[BEEF-vdW] As1 Ga1 In2 P2 in Pm, neutral V_In defect (site 2 of 4), 24-site supercell: calculated largest gap near EF = 0.364 eV, calculated energy separation between the highest filled and lowest empty states = 0.000 eV